First-principles data

formula  symmetry  case  method  remark  result
ZnO(10-10) (wurtzite, clean surface)  -  N atom (in C6H18N3Sn; bonded to 2 C and Sn, and to Zn of the surface; one of 2 alike) of the adsorbed product of the step Sn(NMe2)4 → Sn(NMe2)3* + NMe2*, coverage 0.75 per nm²  r²SCAN on r²SCAN+rVV10 geometries  the product may have lower forms  ground-state QTAIM charge of N -1.22 e; atoms-in-molecules (AIM) charge on N with the core vacancy present and its charge counted -1.19 e; extra electrons in the adsorbate's Bader volumes with the core hole relative to the ground state (overestimate of charge transfer) 0.28; spread of initial-state N 1s binding-energy shifts over like sites (maximum minus minimum) 0.10 eV
clean (100) facet of the cubic polymorph of TaN (distorted structure)  -  N atom (bonded to 2 C and Si) of intact adsorbed SiH(NMe2)3, coverage 0.65 per nm²  r²SCAN on r²SCAN+rVV10 geometries  the thin slab distorts; the surface is metastable, as it has a lower form  ground-state QTAIM charge of N -1.53 e
bare β-Si3N4(0001)  -  N atom (in C6H17N2Si; bonded to 2 C and Si, and to Si of the surface; N-C 1.50 Å, N-Si 2.06 Å, N-surface Si 1.81 Å) of reacted SiMe2(NMe2)2 (split into C6H17N2Si (on N and Si) and H (on N)), coverage 0.67 per nm²  r²SCAN on r²SCAN+rVV10 geometries  the surface is metastable, as it has a lower form; other products may be lower  ground-state QTAIM charge of N -1.58 e; atoms-in-molecules (AIM) charge on N with the core vacancy present and its charge counted -1.36 e; extra electrons in the adsorbate's Bader volumes with the core hole relative to the ground state (overestimate of charge transfer) 0.23
clean anatase-TiO₂(101) slab  -  N atom (in C2H6N; bonded to 2 C, and to Ti of the surface; one of 2 alike) of the adsorbed product of the step Hf(NMe2)3* → Hf(NMe2)2* + NMe2* (earlier: Hf(NMe2)4 dissociates at its bond to NMe2), coverage 0.86 per nm²  r²SCAN on r²SCAN+rVV10 geometries  the product may have lower forms  ground-state QTAIM charge of N -1.24 e; atoms-in-molecules (AIM) charge on N with the core vacancy present and its charge counted -1.18 e; extra electrons in the adsorbate's Bader volumes with the core hole relative to the ground state (overestimate of charge transfer) 0.37; spread of initial-state N 1s binding-energy shifts over like sites (maximum minus minimum) 0.14 eV
cubic BN  -  B monovacancy adjacent to Si substituting for B (VB–SiB), charge -2, atom: N with 2 B at 1.46 Å and 1 Si at 1.61 Å, 1.6 Å from the defect  DFT-r2SCAN  -  N Bader charge q (ground state) -2.24 e; shift in the QTAIM atomic charge of N from its value in the defect-free crystal -0.05 e
added nitrogen atom in amorphous Ta₇₅Si₂₅  -  in one cell, at the most stable site, with nearby atoms Ta 2.11, Ta 2.14, Ta 2.15, Ta 2.18, Ta 2.22, Ta 2.32 Å away  DFT-r2SCAN  a learned potential made the glass  partial charge on nitrogen from Bader analysis -1.77 e; N partial volume (approx.) 2.9 Å3; max. displacement u_max of the host atoms (reached by Ta) 0.21 angstrom
wurtzite AlN  P6₃mc, #186  Ti substituting for Al adjacent to Be substituting for Al (TiAl–BeAl), charge 0  DFT-r2SCAN  -  q_Bader(N) for one atom 1.2 Å from the defect center -2.05 e; q_Bader(N) for one atom 1.9 Å from the defect center -2.39 e; q_Bader(N) averaged over 2 atoms 2.5 Å from the defect center -2.15 e; q_Bader(Al) averaged over 2 atoms 2.7 Å from the defect center 2.40 e; q_Bader(N) averaged over 2 atoms 2.9 Å from the defect center -2.40 e; q_Bader(N) for one atom 3.3 Å from the defect center -2.16 e
bare Cu(100) slab  -  N atom (bonded to 5 Cu of the surface) of adsorbed atomic N, coverage 0.99 per nm²  r²SCAN on r²SCAN+rVV10 geometries  -  ground-state QTAIM charge of N -1.13 e; atoms-in-molecules (AIM) charge on N with the core vacancy present and its charge counted -1.14 e; extra electrons in the adsorbate's Bader volumes with the core hole relative to the ground state (overestimate of charge transfer) 1.01
La₂O₃(0001) (hexagonal, hydroxylated, 10.0 OH/nm²)  -  N atom (in C8H20N2OTa; bonded to 2 C and Ta) of the adsorbed product of the step O-Ta(NtBu)(NEt2)2* + H2O → O-Ta(NtBu)(NEt2)(OH)* + HNEt2 (earlier: Ta(NtBu)(NEt2)3 binds at O-H and loses NEt2 as HNEt2), coverage 0.83 per nm²  r²SCAN on r²SCAN+rVV10 geometries  one of several forms of this termination; the surface is metastable, as it has a lower form; the product may have lower forms  ground-state QTAIM charge of N -1.27 e
amorphous Al₂O₃ film with Mo(110) top and bottom electrodes and 6.2 × 10¹⁴ cm⁻² of extra oxygen  -  added N atom (bonded to 1 Al at 1.85 Å and 3 Mo at 1.97 to 2.04 Å; 1.0 Å outside the electrode's outer plane) at N on O's site (1.0 Å outside the electrode's outer plane) in a stack  DFT-r2SCAN  one small model of the interface; the stack has a lower, rebuilt form; includes a wider rearrangement of the stack; atoms move off their sites  ground-state QTAIM charge of N -1.62 e
wurtzite GaN  P6₃mc, #186  interstitial Ga adjacent to Ca substituting for Ga (Gaᵢ–Ca_Ga), charge +2, atom: N with 3 Ga at 1.87 to 1.96 Å and 1 Ca at 2.09 Å, 2.1 Å from the defect  DFT-r2SCAN  -  N Bader charge q (ground state) -1.64 e; shift in the QTAIM atomic charge of N from its value in the defect-free crystal -0.03 e
Si0.5Ge0.5(100)-(2×1), with one Cl on each dimer atom  -  N atom (bonded to 2 H and C, and to Si of the surface; donating 2 H bonds to Cl) of intact adsorbed aniline, coverage 0.82 per nm²  r²SCAN on r²SCAN+rVV10 geometries  one random arrangement of the alloy  ground-state QTAIM charge of N -1.44 e; atoms-in-molecules (AIM) charge on N with the core vacancy present and its charge counted -1.39 e; extra electrons in the adsorbate's Bader volumes with the core hole relative to the ground state (overestimate of charge transfer) 0.24
bare Ge(100), with buckled dimers (p(2×2))  -  N atom (bonded to 2 N) of intact adsorbed benzotriazole, coverage 0.78 per nm²  r²SCAN on r²SCAN+rVV10 geometries  less sure, as electrons probably drifted into a level that the hole pulls down  atoms-in-molecules (AIM) charge on N with the core vacancy present and its charge counted -0.41 e; extra electrons in the adsorbate's Bader volumes with the core hole relative to the ground state (overestimate of charge transfer) 0.66
clean TiN(100) surface  -  surface N atom (bonded to 5 Ti, and to Si of the adsorbate; 0.3 Å above the adsorbate-free surface's top heavy atom) beside intact adsorbed Si(OEt)4, coverage 0.86 per nm²  r²SCAN on r²SCAN+rVV10 geometries  -  ground-state QTAIM charge of N -1.97 e
α-cristobalite SiO2(101) with 4.9 single silanols per nm²  -  N atom (in C6H18N3Zr; bonded to 2 C and Zr; one of 2 alike) of the adsorbed product of the step O-Zr(NEtMe)3* + NH3 → O-Zr(NH2)(NEtMe)2* + HNEtMe (earlier: Zr(NEtMe)4 binds at O-H and loses NEtMe as HNEtMe), coverage 0.61 per nm²  r²SCAN on r²SCAN+rVV10 geometries  the product may have lower forms  ground-state QTAIM charge of N -1.29 e; atoms-in-molecules (AIM) charge on N with the core vacancy present and its charge counted -1.21 e; extra electrons in the adsorbate's Bader volumes with the core hole relative to the ground state (overestimate of charge transfer) 0.12; spread of initial-state N 1s binding-energy shifts over like sites (maximum minus minimum) 0.08 eV
amorphous InGaZnO4 with 6.9 OH per nm²  -  N atom (in C4H13N2OSn; bonded to 2 C and Sn, and to Ga of the surface) of the adsorbed product of the step O-Sn(NMe2)3* + H2O → O-Sn(NMe2)2(OH)* + HNMe2 (earlier: Sn(NMe2)4 binds at O-H and loses NMe2 as HNMe2), coverage 0.86 per nm²  r²SCAN on r²SCAN+rVV10 geometries  one small patch, and a learned potential made the glass; the surface is metastable, as it has a lower form; the product may have lower forms  ground-state QTAIM charge of N -1.28 e; atoms-in-molecules (AIM) charge on N with the core vacancy present and its charge counted -1.21 e; extra electrons in the adsorbate's Bader volumes with the core hole relative to the ground state (overestimate of charge transfer) 0.28